Calculated properties

| compound | symmetry | functional | result |
|---|---|---|---|
| tellurium diiodide | P4₂/mnm | r2SCAN+rVV10 | volume 48.5 Å³ per atom |
| ZrNiAg₂ | Pmmn | r2SCAN | formation energy -0.21 eV per atom |